First-principles data

Task: estimate the LDA result for a film with its surfaces parallel to the (100) planes of BaPdInSn2 (thickness ≈ 10 Å, indices referred to the ordered cell, Ga substituted for the outermost In).
Answer: work function φ 3.5 eV

Q: What does PBEsol give for tetragonal Ti5InBi2 (101) in I4/mcm (thickness t = 12.0 Å)?
A: The work function φ is 4.0 eV.

Task: estimate the HSE06 result for tetragonal HfFeGe (001) in P4/nmm (thickness t = 18.7 Å).
Answer: work function φ 3.7 eV

Q: What does r2SCAN+D4 give for monoclinic In2AlF6 (010) in C2/m (thickness t = 3.6 Å) (remark: doubtful)?
A: The work function φ is 5.6 eV.

Q: What does r2SCAN give for tetragonal Sc2NiAg (110) in P4/mmm (thickness t = 6.7 Å)?
A: The work function φ is 3.4 eV.

Task: estimate the r2SCAN result for a (100) film of BaZn2Sb2 (about 13 Å thick (on the ordered crystal's own axes), with Hg for the outermost Zn).
Answer: work function φ 4.3 eV

Task: estimate the HSE06 result for the (110) surface of Ti4IrAu in P4/mmm (6.4 Å film).
Answer: work function φ 4.0 eV

Q: What does HSE06 give for a (101) film of Ti5Sb3 (about 7 Å thick, with Zr for the outermost Ti)?
A: The work function φ is 3.7 eV.

Task: estimate the r2SCAN result for tetragonal CoCu2Al2 (110) in I4mm (thickness t = 8.4 Å).
Answer: work function φ 4.7 eV

Task: estimate the vdW-DF-C09 result for the (0001) surface of Fe3Si in P63/mmc (4.1 Å film).
Answer: work function φ 5.0 eV

Q: What does HSE06 give for tetragonal Sc4PtIn3 (110) in P4/mmm (thickness t = 11.4 Å)?
A: The work function φ is 3.8 eV.

Q: What does optPBE-vdW give for orthorhombic Au2Cu (100) in Pnma (thickness t = 8.3 Å)?
A: The work function φ is 5.0 eV.

Task: estimate the EV93 result for orthorhombic MgNi2H3 (110) in Cmce (thickness t = 4.0 Å).
Answer: work function φ 3.0 eV

Q: What does PBEsol give for the (001) surface of ScIrO4 in P21/c (10.5 Å film)?
A: The work function φ is 5.5 eV.

Task: estimate the HISS+SOC result for the (110) surface of MgY2Au in P4/mmm (12.9 Å film).
Answer: work function φ 3.6 eV

Q: What does SCAN+rVV10 give for the (100) surface of BaCa3Pd in I4mm (11.4 Å film)?
A: The work function φ is 2.6 eV.

Task: estimate the r2SCAN result for monoclinic Y3Au2Ge4 (010) in C2/m (thickness t = 6.6 Å).
Answer: work function φ 4.0 eV

Q: What does r2SCAN give for the (010) surface of Ta3Mo in P21/m (9.2 Å film)?
A: The work function φ is 4.8 eV.

Q: What does r2SCAN+rVV10 give for the (001) surface of VSi2O6 in C2/c (10.0 Å film)?
A: The work function φ is 7.0 eV.

Q: What does PBEsol give for the (010) surface of Fe3B in Pnma (9.8 Å film)?
A: The work function φ is 4.0 eV.

Q: What does r2SCAN give for the (100) surface of Ba3Sr2Ca in Cmmm (16.6 Å film)?
A: The work function φ is 2.5 eV.

Q: What does N12 give for orthorhombic Mg5ZnGa6 (001) in Immm (thickness t = 12.7 Å) (remark: doubtful)?
A: The work function φ is 3.6 eV.

Q: What does vdW-DF2 give for tetragonal MnCu4S5 (100) in I-4 (thickness t = 4.0 Å)?
A: The work function φ is 5.6 eV.

Q: What does HSE06 give for the (101) surface of Hf5Ru4Zn in P4/mmm (12.6 Å film)?
A: The work function φ is 3.7 eV.